Within r²SCAN+rVV10 shifted to the HSE06 gap, monoclinic C₄H₉CuNO₃ (P2₁/c, #14) is found to have a refractive index at long wavelengths of 1.64, an electronic permittivity of 2.70, a refractive index at 589 nm of 1.66, a birefringence at long wavelengths of 0.044, a birefringence at 589 nm of 0.049 and a Abbe number of 38. TlBiPa2O8 (I-4) was studied in r²SCAN shifted to the HSE06 gap, where its refractive index at long wavelengths equals 2.38, its electronic permittivity equals 5.65, its refractive index at 589 nm equals 2.48, its birefringence at long wavelengths equals 0.035, its birefringence at 589 nm equals 0.044 and its onset of direct absorption at 1 per μm equals 3.56 eV. tetragonal Ru(CO)₆(BF₄)₂ (I4/m, #87) was studied in r²SCAN+rVV10 shifted to the HSE06 gap, where its refractive index at long wavelengths equals 1.60, its electronic permittivity equals 2.57, its refractive index at 589 nm equals 1.62, its birefringence at long wavelengths equals 0.001, its birefringence at 589 nm equals 0.001 and its Abbe number equals 47. Within r²SCAN+rVV10 shifted to the HSE06 gap, orthorhombic SiSF₂ (Pnna, #52) is found to have a refractive index at long wavelengths of 1.67, an electronic permittivity of 2.79, a refractive index at 589 nm of 1.70, a birefringence at long wavelengths of 0.101, a birefringence at 589 nm of 0.111 and a Abbe number of 38. Within r²SCAN+rVV10 shifted to the HSE06 gap, RbNaMg2Sb2 (P4mm) is found to have a refractive index at long wavelengths of 2.79, an electronic permittivity of 7.79, a refractive index at 589 nm of 3.34, a birefringence at long wavelengths of 0.050, a birefringence at 589 nm of 0.087 and an onset of direct absorption at 1 per μm of 1.61 eV. Within r²SCAN shifted to the HSE06 gap, huntite-type LuAl₃(BO₃)₄ is found to have a refractive index at long wavelengths of 1.72, an electronic permittivity of 2.96, a refractive index at 589 nm of 1.73, a birefringence at long wavelengths of 0.059, a birefringence at 589 nm of 0.061 and a Abbe number of 81. monoclinic C₂H₇N (P2₁/c, #14) was studied in r²SCAN+rVV10 shifted to the HSE06 gap, where its refractive index at long wavelengths equals 1.56, its electronic permittivity equals 2.43, its refractive index at 589 nm equals 1.57, its birefringence at long wavelengths equals 0.012, its birefringence at 589 nm equals 0.013 and its Abbe number equals 68. Within r²SCAN+rVV10 shifted to the HSE06 gap, tetragonal strontium selenide (SrSe₂) (I4/mcm, #140) is found to have a refractive index at long wavelengths of 2.47, an electronic permittivity of 6.12, a refractive index at 589 nm of 2.68, a birefringence at long wavelengths of 0.431, a birefringence at 589 nm of 0.566 and an onset of direct absorption at 1 per μm of 2.54 eV. monoclinic cobalt vanadium oxide (Co₂V₂O₇) (P2₁/c, #14) was studied in r²SCAN+U shifted to the HSE06 gap, where its refractive index at long wavelengths equals 2.23, its electronic permittivity equals 4.98, its refractive index at 589 nm equals 2.34, its birefringence at long wavelengths equals 0.101, its birefringence at 589 nm equals 0.122 and its Abbe number equals 14. monoclinic C₉H₆BrClO (P2₁/c, #14) was studied in r²SCAN+rVV10 shifted to the HSE06 gap, where its refractive index at long wavelengths equals 1.83, its electronic permittivity equals 3.35, its refractive index at 589 nm equals 1.89, its birefringence at long wavelengths equals 0.359, its birefringence at 589 nm equals 0.419 and its Abbe number equals 19. K5OBrCl2 (Immm) was studied in r²SCAN+rVV10 shifted to the HSE06 gap, where its refractive index at long wavelengths equals 1.57, its electronic permittivity equals 2.46, its refractive index at 589 nm equals 1.60, its birefringence at long wavelengths equals 0.013, its birefringence at 589 nm equals 0.014 and its onset of direct absorption at 1 per μm equals 3.08 eV. TlCoUSe3 (Cmcm) was studied in r²SCAN+rVV10 shifted to the HSE06 gap, where its refractive index at long wavelengths equals 2.92, its electronic permittivity equals 8.53, its refractive index at 589 nm equals 3.47, its birefringence at long wavelengths equals 0.401, its birefringence at 589 nm equals 0.866 and its onset of direct absorption at 1 per μm equals 1.78 eV. Within r²SCAN+rVV10 shifted to the HSE06 gap, monoclinic C₆H₁₆N₂O₆P₂Pb (C2/c, #15) is found to have a refractive index at long wavelengths of 1.70, an electronic permittivity of 2.89, a refractive index at 589 nm of 1.72, a birefringence at long wavelengths of 0.036, a birefringence at 589 nm of 0.038 and a Abbe number of 44. cubic rubidium strontium manganese fluoride (Rb₄SrMn₃F₁₂) (Im3̄m, #229) was studied in r²SCAN+U shifted to the HSE06 gap, where its refractive index at long wavelengths equals 1.48, its electronic permittivity equals 2.19, its refractive index at 589 nm equals 1.49, its Abbe number equals 81, its onset of direct absorption at 1 per μm equals 6.55 eV and its calculated onset above band gap equals 1.56 eV. Within r²SCAN+rVV10 shifted to the HSE06 gap, trigonal cesium sodium hafnium bromide (CsNaHfBr₆) (P3̄1c, #163) is found to have a refractive index at long wavelengths of 1.74, an electronic permittivity of 3.02, a refractive index at 589 nm of 1.78, a birefringence at long wavelengths of 0.003, a birefringence at 589 nm of 0.003 and a Abbe number of 23. monoclinic C₆H₁₂Cl₂CuN₄O₄ (P2₁/c, #14) was studied in r²SCAN+rVV10 shifted to the HSE06 gap, where its refractive index at long wavelengths equals 1.64, its electronic permittivity equals 2.69, its refractive index at 589 nm equals 1.66, its birefringence at long wavelengths equals 0.208, its birefringence at 589 nm equals 0.222 and its Abbe number equals 49. tetragonal silver indium selenide (AgIn₅Se₈) (P4̄2m, #111) was studied in r²SCAN+rVV10 shifted to the HSE06 gap, where its refractive index at long wavelengths equals 2.67, its electronic permittivity equals 7.14, its refractive index at 589 nm equals 2.90, its birefringence at long wavelengths equals 0.034, its birefringence at 589 nm equals 0.134 and its onset of direct absorption at 1 per μm equals 1.30 eV. Within r²SCAN+U shifted to the HSE06 gap, tetragonal potassium zinc nickel fluoride (K₃ZnNi₂F₉) (P4/mmm, #123) is found to have a refractive index at long wavelengths of 1.50, an electronic permittivity of 2.24, a refractive index at 589 nm of 1.51, a birefringence at long wavelengths of 0.001, a birefringence at 589 nm of 0.001 and a Abbe number of 80. Within r²SCAN shifted to the HSE06 gap with spin–orbit coupling, Cd4Al6PoO12 (I-43m) is found to have a refractive index at long wavelengths of 1.86, an electronic permittivity of 3.45, a refractive index at 589 nm of 1.93, a Abbe number of 13, an onset of direct absorption at 1 per μm of 2.95 eV and a calculated onset above band gap of 0.01 eV. rhombohedral potassium thallium iodide (KTlI₂) (R3̄m, #166) was studied in r²SCAN+rVV10 shifted to the HSE06 gap, where its refractive index at long wavelengths equals 2.01, its electronic permittivity equals 4.06, its refractive index at 589 nm equals 2.10, its birefringence at long wavelengths equals 0.002, its birefringence at 589 nm equals 0.001 and its Abbe number equals 16. Within r²SCAN shifted to the HSE06 gap, Sb2O5 (C2/c) is found to have a refractive index at long wavelengths of 2.05, an electronic permittivity of 4.19, a refractive index at 589 nm of 2.14, a birefringence at long wavelengths of 0.071, a birefringence at 589 nm of 0.076 and an onset of direct absorption at 1 per μm of 2.55 eV. Experiment gives Sb2O5 (C2/c) a refractive index of 2 (at 589 nm). Within r²SCAN shifted to the HSE06 gap, rhombohedral Na₈AmSi₆O₁₈ (R3̄m, #166) is found to have a refractive index at long wavelengths of 1.59, an electronic permittivity of 2.52, a refractive index at 589 nm of 1.61, a birefringence at long wavelengths of 0.008, a birefringence at 589 nm of 0.005 and a Abbe number of 43. Within r²SCAN+rVV10 shifted to the HSE06 gap, Cs₂NaSbCl₆ double perovskite is found to have a refractive index at long wavelengths of 1.85, an electronic permittivity of 3.42, a refractive index at 589 nm of 1.91, a Abbe number of 19, an onset of direct absorption at 1 per μm of 4.08 eV and a calculated onset above band gap of 0.19 eV. Within r²SCAN shifted to the HSE06 gap, monoclinic lithium terbium tungsten oxide (LiTbW₂O₈) (P2/c, #13) is found to have a refractive index at long wavelengths of 2.08, an electronic permittivity of 4.32, a refractive index at 589 nm of 2.13, a birefringence at long wavelengths of 0.101, a birefringence at 589 nm of 0.109 and a Abbe number of 31. trigonal bismuth manganese indium oxide (BiMnInO₆) (P3̄1c, #163) was studied in r²SCAN+U shifted to the HSE06 gap, where its refractive index at long wavelengths equals 2.34, its electronic permittivity equals 5.49, its refractive index at 589 nm equals 2.48, its birefringence at long wavelengths equals 0.190, its birefringence at 589 nm equals 0.215 and its Abbe number equals 12. LiPuO4 (P21/c) was studied in r²SCAN shifted to the HSE06 gap, where its refractive index at long wavelengths equals 2.18, its electronic permittivity equals 4.74, its refractive index at 589 nm equals 2.28, its birefringence at long wavelengths equals 0.251, its birefringence at 589 nm equals 0.301 and its Abbe number equals 13. rhombohedral NaMn(CN)₃ (R3̄, #148) was studied in r²SCAN shifted to the HSE06 gap, where its refractive index at long wavelengths equals 1.93, its electronic permittivity equals 3.73, its refractive index at 589 nm equals 2.28, its birefringence at long wavelengths equals 0.244, its birefringence at 589 nm equals 0.645 and its onset of direct absorption at 1 per μm equals 2.15 eV. Sr2UPuO6 (P21/c) was studied in r²SCAN+U shifted to the HSE06 gap, where its refractive index at long wavelengths equals 2.08, its electronic permittivity equals 4.34, its refractive index at 589 nm equals 2.22, its birefringence at long wavelengths equals 0.021, its birefringence at 589 nm equals 0.046 and its onset of direct absorption at 1 per μm equals 2.59 eV. tetragonal Nd₂O₂Te (I4/mmm, #139) was studied in r²SCAN shifted to the HSE06 gap, where its refractive index at long wavelengths equals 2.49, its electronic permittivity equals 6.18, its refractive index at 589 nm equals 2.66, its birefringence at long wavelengths equals 0.198, its birefringence at 589 nm equals 0.286 and its onset of direct absorption at 1 per μm equals 2.96 eV. monoclinic potassium magnesium hafnium selenide (K₂MgHfSe₄) (P2/m, #10) was studied in r²SCAN+rVV10 shifted to the HSE06 gap, where its refractive index at long wavelengths equals 2.43, its electronic permittivity equals 5.93, its refractive index at 589 nm equals 2.54, its birefringence at long wavelengths equals 0.221, its birefringence at 589 nm equals 0.276 and its onset of direct absorption at 1 per μm equals 1.83 eV. monoclinic CsLiSeO₃·2H₂O (Cm, #8) was studied in r²SCAN shifted to the HSE06 gap, where its refractive index at long wavelengths equals 1.60, its electronic permittivity equals 2.57, its refractive index at 589 nm equals 1.62, its birefringence at long wavelengths equals 0.061, its birefringence at 589 nm equals 0.067 and its Abbe number equals 48. Within r²SCAN shifted to the HSE06 gap, Y2RhSbO7 (Imma) is found to have a refractive index at long wavelengths of 2.10, an electronic permittivity of 4.41, a refractive index at 589 nm of 2.16, a birefringence at long wavelengths of 0.062, a birefringence at 589 nm of 0.081 and a Abbe number of 25.